* stannite Cu2CdSiTe4 [I-42m]: r2SCAN+rVV10 effective hole mass parallel to the ab plane 0.49 m_0, effective mass of holes in the c direction 0.46 m_0
* monoclinic BaAg₂GeSe₂S₂ [C2]: r2SCAN+rVV10 hole mass 2° off the c-axis 0.35 m_0, hole eff. mass (b direction) 0.38 m_0, hole effective mass at 2° from the normal to the bc plane 0.68 m_0
* trigonal KTlNpCl₆ [P3̄1c]: r2SCAN+rVV10 effective hole mass parallel to the ab plane 12 m_0, effective mass of holes in the c direction 7.9 m_0
* tetragonal CoTa₂O₆ [P4₂/mnm]: r2SCAN+U effective hole mass parallel to the ab plane 4.4 m_0, effective mass of holes in the c direction 14 m_0
* C28H24CoN4O10 [P-1]: r2SCAN+rVV10 effective mass of holes in the [101̄] direction 27 m_0
* monoclinic C₃H₅N₇O₇ [Pc]: r2SCAN+rVV10 hole mass 6° off the c-axis 10 m_0, hole eff. mass (b direction) 22 m_0, hole effective mass at 6° from the normal to the bc plane 25 m_0
* defect antifluorite Li₅FeO₄: r2SCAN+U hole eff. mass (b direction) 3.8 m_0, hole effective mass along a 6.0 m_0
* monoclinic Al₂S₂BrCl [Cm]: r2SCAN+rVV10 hole eff. mass (b direction) 0.52 m_0, effective mass of holes in the c direction 8.3 m_0
* monoclinic PuTi₂O₆ [C2/m]: r²SCAN hole mass 11° off the c-axis 0.87 m_0, hole eff. mass (b direction) 3.1 m_0, hole effective mass at 11° from the normal to the bc plane 8.8 m_0
* BiAsO4 [I41/amd]: r²SCAN effective hole mass parallel to the ab plane 0.67 m_0, effective mass of holes in the c direction 5.5 m_0
* KV2AsO8 [C2/m]: r²SCAN hole eff. mass (b direction) 1.6 m_0, effective mass of holes in a direction inclined at 18° to [101̄] 3.1 m_0, effective mass of holes in a direction inclined at 12° to [101] 28 m_0
* monoclinic PdSnSe₃ [C2/m]: r2SCAN+rVV10 effective mass of holes in a direction inclined at 13° to [101] 0.64 m_0, effective mass of holes in a direction inclined at 14° to [101̄] 1.2 m_0, hole eff. mass (b direction) 1.3 m_0
* orthorhombic CsRbPdSe₂ [Imm2]: r2SCAN+rVV10 hole eff. mass (b direction) 0.95 m_0, hole effective mass along a 1.1 m_0, effective mass of holes in the c direction 3.2 m_0
* tetragonal Sr₂GaNbO₆ [I4/m]: r²SCAN effective hole mass parallel to the ab plane 2.7 m_0, effective mass of holes in the c direction 1.1 m_0
* rhombohedral K₂MnZr₃S₈ [R3m]: r2SCAN+rVV10 effective hole mass parallel to the ab plane 1.6 m_0
* rhombohedral TlPuS₂ [R3̄m]: r2SCAN+rVV10 effective hole mass parallel to the ab plane 0.52 m_0
* Sr2CuO2(CO3) [I4/m]: r²SCAN effective hole mass parallel to the ab plane 0.37 m_0
* GdAtBr2 [C2/m]: r2SCAN+rVV10 effective mass of holes in the [101] direction 0.84 m_0, hole eff. mass (b direction) 3.1 m_0, effective mass of holes in a direction inclined at 3° to [101̄] 4.8 m_0
* Ta2Pd3Se8 [Pbam]: r²SCAN hole eff. mass (b direction) 1.3 m_0, hole effective mass along a 1.7 m_0, effective mass of holes in the c direction 1.9 m_0
* Ruddlesden-Popper K₃Ni₂F₇: r2SCAN+U effective hole mass parallel to the ab plane 30 m_0
* BiRhCl6 [C2]: r2SCAN+rVV10 effective mass of holes in a direction inclined at 5° to [101] 2.2 m_0, effective mass of holes in the [101̄] direction 3.1 m_0, hole eff. mass (b direction) 5.4 m_0
* tetragonal Rb₂(N₃)I [P4/mbm]: r2SCAN+rVV10 effective hole mass parallel to the ab plane 1.9 m_0, effective mass of holes in the c direction 27 m_0
* orthorhombic TlHgAsS₃ [Cmce]: r2SCAN+rVV10 hole effective mass along a 0.93 m_0, effective mass of holes in the c direction 1.9 m_0, hole eff. mass (b direction) 2.6 m_0
* tetragonal FeInF₃ [I4/mcm]: r2SCAN+U effective mass of holes in the c direction 45 m_0